Calculated properties

ScHf2Ti5N8 in I4/mmm; r2SCAN, from the optical spectrum; Drude plasma frequency 6.27 eV
AlSiTe3 in R-3; DFT-r2SCAN; V/N 30.4 A^3/atom
PbBeSiO4 in Cc; DFT-PBEsol; formation energy per atom -2.40 eV atom⁻¹
RuPtIn2Sn2 in R-3m; DFT-r2SCAN; maximum zone-center phonon frequency without the nonanalytic correction 178 cm^-1
Lu2MgSe4 in R-3m, temperature: 300, bands: hse06, carriers: holes, doping: 19; perturbation theory (r2SCAN); electronic contribution to the dielectric constant as entered in AMSET 6.2
Ba8Ge in Fm-3m; DFT-r2SCAN; maximum magnetic moment on an individual atom 0.10 Bohr magnetons; magnetization 0.03 T; modulus of the electron spin polarization P(EF) 46 %
rock-salt LiCl; r2SCAN+rVV10; magnetic moment per atom 0.00 μB per atom
SrCu2Ga2 in I4/mmm; DFT-r2SCAN; lowest principal value of ρe-ph at 300 K from the r2SCAN functional 13.46 μΩ cm; resistivity anisotropy ρ_max/ρ_min (r2SCAN) 1.9; phonon-limited resistivity at 77 K from the Ziman formula (r2SCAN) 3.16 μΩ cm; temperature coefficient of the phonon-limited resistivity at 300 K in r2SCAN 0.348 % per K; Drude relaxation time at 300 K (r2SCAN) 7.8 fs; ħω_p (r²SCAN) 6.26 eV
NaSmSe2 in R-3m; r2SCAN+rVV10; effective electron mass mn* in the direction of lowest mass 0.44 m_0; heaviest principal electron mass 0.62 m_0; m*_DOS,e 1.24 m_0; splitting between the lowest and next conduction bands at the conduction band minimum 2.99 eV; smallest vertical gap to the next band up among states near the conduction band edge 2.43 eV; lowest hole effective mass in any crystal direction 0.97 m_0
Zr2Be3Si in P-6m2; DFT-r2SCAN; ΔE vs. competing phases 49 meV per atom; total density of states (TDOS) at EF 0.37 per eV per atom
K2NaSb in Cmcm; DFT-HSE06; formation energy per atom -0.46 eV atom⁻¹
Tl2Bi2SnO6 in P-3; r2SCAN, of the electrons alone, at long wavelengths; birefringence 0.017; refractive index n 2.275
Pt2GaAl2 in P-3m1, wavelength: 633, thickness: 10; PBE, from the optical spectrum; Drude plasma frequency 5.37 eV
BaCdOS in P63mc; DFT-r2SCAN; theoretical density 5.17 g/cc; ΔE vs. competing phases -45 meV per atom; atomization energy per atom 4.12 eV atom⁻¹
ZnBr2 in P3121, temperature: 300; DFT-r2SCAN; four-phonon scattering fraction for heat-carrying modes at 300 K from the Boltzmann transport equation with r2SCAN 46 %; MFP below which phonons contribute 50% of κ_lat at 300 K (r²SCAN, BTE) 2.3 nm
FeRuAl2 in I4/mmm; DFT-r2SCAN; formation energy per atom -0.47 eV atom⁻¹
LuSc(BO3)2 in P2/c; DFT-r2SCAN; formation energy per atom -3.29 eV atom⁻¹
scheelite LaNbO4; DFT-r2SCAN; theoretical density 5.78 g/cc; ΔE vs. competing phases -83 meV per atom; atomization energy per atom 7.05 eV atom⁻¹ [measured: LaNbO4 (monoclinic, C2/c): density 5.906 g/cm³ (powder, X-ray density, XRD unit cell)]
MgIn(CN2)N in R3m; DFT-r2SCAN; V/N 11.7 A^3/atom
CaCu2Al2 in I4/mmm, wavelength: 555, thickness: 10; PBEsol, from the optical spectrum; Drude plasma frequency 6.59 eV
TaSeBr2 in Cmcm; rev-vdW-DF2; magnetic moment per atom 0.00 μB per atom
CaPbHgO4 in P2/m; DFT-r2SCAN; formation energy per atom -1.48 eV atom⁻¹
Cs2TlIrBr6 in Fm-3m, element: Cs; DFT-r2SCAN; lowest phonon frequency ω_min across Γ (acoustic modes excluded) and the cell-doubling q-points from r2SCAN 16 cm^-1
Y2Te5O13 in P-1; G0W0 from r2SCAN (with r2SCAN's spin-orbit coupling added); calculated Eg^dir (G0W0+SOC) 4.92 eV; calculated G0W0+SOC direct–fundamental gap difference 0.08 eV